amorphous InGaZnO4, In atom (neighbours O at 2.02, 2.08, 2.10, 2.10 and 2.36 Å; nearest metal Ga at 3.20 Å; 3.57 Å from the defect) at interstitial H (charge 0; as H on metal; nearest metals Zn at 1.7 Å, Zn at 1.7 Å, Ga at 3.1 Å, Ga at 3.2 Å and Zn at 3.4 Å) by r2SCAN meta-GGA (remark: a learned potential made the glass; the structure isn't a minimum in HSE06; this form is never the stable one in HSE06) => net s spin on the atom (in its PAW sphere) -0.001 electrons, net p spin on the atom (in its PAW sphere) -0.001 electrons, net d spin on the atom (in its PAW sphere) 0.001 electrons